Calculated properties

Task: estimate the DFT-r2SCAN result for ScZr2AuN (space group P4/mmm).
Answer: absorption of a small sphere in water (400 to 700 nm) 15 μm²/μm³ and absorption of a small sphere in water (700 to 1350 nm) 5.0 μm²/μm³

Task: estimate the DFT-r2SCAN result for Ho$_{2}$UN$_{4}$ (space group #55).
Answer: distance to the next valence band 0.29 eV